Computed values

- PdSrH2 in No. 166: vdW-DF-cx hole effective mass m_h* harmonically averaged over directions 0.345 m₀, Voigt–Reuss–Hill shear modulus 13.27 GPa, E_Hill 35.93 GPa, elastic stiffness c11 69.60 GPa, elastic stiffness c12 30.45 GPa
- ordered GeS0.75Te0.25 in No. 12: TASK hole effective mass m_h* harmonically averaged over directions 0.044 m₀
- Sr4O2SBr2 in No. 12: PBEsol (remark: doubtful) hole effective mass m_h* harmonically averaged over directions 1.161 m₀
- CaSr5O6 in No. 12: LDA hole effective mass m_h* harmonically averaged over directions 0.804 m₀
- Bi2Cl2I3Br in P1: r²SCAN+rVV10 hole effective mass m_h* harmonically averaged over directions 0.961 m₀
- Mg2Ga2Se5 in P-3m1: rev-vdW-DF2 hole effective mass m_h* harmonically averaged over directions 0.416 m₀, Voigt–Reuss–Hill shear modulus 20.13 GPa, E_Hill 51.46 GPa, elastic stiffness c11 86.43 GPa, elastic stiffness c12 34.00 GPa
- AuLiSrGeS2Se2 in No. 1: r2SCAN hole effective mass m_h* harmonically averaged over directions 0.496 m₀, Voigt–Reuss–Hill shear modulus 15.03 GPa, E_Hill 39.30 GPa, Γ-point frequency of the computational cell's topmost phonon branch 417.8 1/cm, isotropic Poisson ratio (VRH) 0.307, longitudinal acoustic velocity (polycrystalline average) 3.263 km/s
- BiCd2Ca2K4Sb3 in No. 42: r2SCAN (remark: doubtful) hole effective mass m_h* harmonically averaged over directions 0.350 m₀
- Ag2MgSiS4 in No. 31: PBEsol hole effective mass m_h* harmonically averaged over directions 1.010 m₀, Voigt–Reuss–Hill shear modulus 17.25 GPa, E_Hill 47.46 GPa, Γ-point frequency of the computational cell's topmost phonon branch 520.7 1/cm, isotropic Poisson ratio (VRH) 0.375, longitudinal acoustic velocity (polycrystalline average) 4.702 km/s
- Zn5HgSe2Te4 in No. 156: MVS hole effective mass m_h* harmonically averaged over directions 0.392 m₀
- HfGeN2O in No. 107: HLE17 (remark: doubtful: the gap is so narrow that the bands may be inverted) hole effective mass m_h* harmonically averaged over directions 0.694 m₀
- Mg4CdZnO6 in P-3m1: LDA hole effective mass m_h* harmonically averaged over directions 1.256 m₀